first intermediate (INT1) of the OH⁻-induced Si-Si bond cleavage in Si(SiH3)2(OH)-SiH3 (silicon cluster model) in water, 2 further explicit waters, etchant at 1 mol/L, associative path; at this point: adduct
functional: ωB97M-V/SMD//B3LYP-D4
Wiberg bond index of the Si–Si bond to the leaving group: 0.48
IAO-derived charge of the silicon center: 0.88 e
IAO charge on the leaving Si: -0.05 e

Si0.5Ge0.5(100) with OH and H coadsorbed at the Si and Ge sites, respectively, of every dimer, on alternate sides of the row, Si atom (in SiH3; bonded to 3 H, and to Si of the surface) of reacted Si2H6 (split into SiH3 (on Si) and H4OSi (with OH from the slab, with no bond to the surface)), adsorbate coverage of 0.82 per nm²
functional: PBEsol ΔSCF on r²SCAN+rVV10 geometries
remark: its lab check passed, but had no case like this; one random arrangement of the alloy; other products may be lower
E_B(Si 2p3/2) (adsorbate-free surface E_vac = 0, calibrated to one experimental line): 104.46 eV
Si 2p3/2 binding energy shift relative to the substrate peak: 0.70 eV

bare m-HfO2(-111) surface, C atom (bonded to H, 2 C and Ru; one of 7 alike) of intact adsorbed Ru(EtCp)2, adsorbate coverage of 0.76 per nm²
functional: PBEsol ΔSCF on r²SCAN+rVV10 geometries
remark: not checked against measurements
core-level C 1s binding-energy shift (relative to C bonded to H, 2 C and Ru in gaseous Ru(EtCp)2, a mean over 7 such atoms): 0.13 eV

cubic CoFe (Pm-3m, #221), under [100] uniaxial tensile stress
functional: PBEsol
remark: not checked against measurements; the functionals may not fail in the same way
engineering strain corresponding to the ideal tensile strength: 11.2 %

(0001) face of beta-Si3N4 carrying 6.0 NH2 sites and 6.0 NH sites per nm², band of the symmetric Si-N stretch of N bonded to Hf and two Si (one mode per cell) at the reacting site before the step N-H* + N-Hf(NH2)3* → (N)2Hf(NH2)2* + NH3 (earlier: HfCl4 binds at N-H and loses Cl as HCl, then NH3 replaces the grafted group's Cl with NH2, releasing HCl (three times)), simulation cell of 1.5 nm²
functional: PBEsol
average length of the bonds undergoing the stretching vibration: 1.702 Å

amorphous oxide of In and Zn in the atomic ratio 1:5, Zn atom (bonded to 4 O; 2.69 Å from the defect) at an O vacancy holding two H (charge +2; as one H on metal and a hydroxyl; the missing O was bonded to 2 In and 2 Zn; nearest metals Zn at 1.8 Å, In at 2.4 Å, In at 2.4 Å, Zn at 2.8 Å and Zn at 3.6 Å)
functional: LAK on r²SCAN geometries
remark: such values missed their lab check; a learned potential made the glass
⁶⁷Zn NQCC (C_Q): -27.2 MHz

AlN, Sc_Al-S_N, charge 0, spin 1/2, about Cs symmetry, nucleus: Al with 3 N at 1.85 to 1.87 Å and 1 S at 2.19 Å, 3.71 Å from the atom with the most spin, mean of 2 alike
functional: DD-PBE0 on HSE06 geometries
remark: rough, as it's sensitive to the k-mesh; the isotropic part lacks core polarization
²⁷Al Fermi contact coupling A_iso: 9.10 MHz
b(²⁷Al) = (A_∥ − A_iso)/2: 1.12 MHz

H-terminated Si(001)-(2×1), band of the rock of SiH2 bonded to two Si (one mode per cell) at the reacting site before the step H* + H* → H2(g) (with one atom from each of two neighbouring top atoms that aren't dimerised (SiH-H and SiH-H); each site atom also has an outer H), simulation cell of 2.4 nm²
functional: rev-vdW-DF2
remark: less sure, as it couples to atoms that were held
harmonic normal-mode frequency: 368 cm^-1

diffusion of the pair of substitutional Cl and a vacancy on Si sites along the coincidence interface of tetragonal MoSi2(110) with N-terminated TiN(111), lattices matched 4:9 by surface cells, in-plane rotation 0.1°, TiN lattice strained to fit by 0.9% and 0.6%
functional: RPBE
remark: the same calculation in r2SCAN missed its lab check; an idealized interface
defect formation energy at the boundary minus that of the same defect in bulk MoSi2: -2.87 eV

a bilayer of boron phosphide on MoSSe (S-Mo-Se from the bottom) in AbA Bc stacking, sites lettered from the bottom, anions in capitals, strained to a common lattice
functional: optB86b-vdW
remark: not checked against measurements
dipole potential step (upper vacuum relative to lower vacuum): 885.0 mV
interlayer shear mode of rigid layers: 30.3 cm^-1
layer-breathing mode (LBM) frequency for rigid layers: 58.0 cm^-1

HfF4(100), reaction Hf(NH2)4* → Hf vacancy + Hf(NH2)4(g) at a top Hf atom (originally bonded to 6 F), 1.52 nm² cell
functional: HSE06-D3(BJ)//r²SCAN+rVV10
remark: not checked against measurements
desorption energy of the volatile etch product: 4.57 eV

unfunctionalized NiAl(110), ordered monolayer of the phosphonic acid C10H6F17O3P (R-PO(OH)2 → RPO3* + H2, R = 1H,1H,2H,2H-perfluorodecyl), coverage 2.47 molecules nm⁻², 2 per surface cell
functional: r²SCAN+rVV10 on rev-vdW-DF2 geometries
remark: this kind of calculation missed its lab check; such changes were mostly too negative
work function shift ΔΦ on coating: -0.29 eV

polar orthorhombic (Pca21) ZrO2 with Ga on 12.5% of the cation sites and compensating vacancies on 3.12% of the O sites, clamped to the polar phase's (001) plane at 0% biaxial strain, in its own lowest orientation, one quasi-random Zr28Ga4O62 cell
functional: HSE06 on r²SCAN+rVV10 geometries
remark: not checked against measurements; the polar phase is strongly distorted; the best-oriented polar phase is strongly distorted
energy above the polar Pca2_1 film: 0.0 meV per formula unit

monoclinic Al7BN8 (Cm, #8), point defect Ir_Al, chemically ordered alloy, 4b site, 4 N neighbors, mean bond length 1.90 Å
functional: r2SCAN
remark: this charge state isn't settled
closest iridium–nitrogen distance, charge state 0: 2.08 Å
Δr(Ir) from the lattice site, q = 0: 0.29 Å

protonolysis reaction SnClF3(g) + HF(g) → SnF4(g) + HCl(g)
functional: PBE0-D3(BJ)//ωB97X-D3(BJ)
ΔH_r(T = 298 K): 41.9 kJ mol⁻¹

interstitial H in the near-interface region of a pseudomorphic In0.5Ga0.5As/InP(001) heterostructure, 3.1 Å into the In0.5Ga0.5As from interface 1, bonded to 1 As at charge +1, bonded to 1 Ga at charge -1, Fermi level at the VBM of In0.5Ga0.5As, against H2 molecules
functional: HISS
remark: one site in one model; its depth differs with its charge; not checked against measurements
formation energy of the -1 charge state: 2.40 eV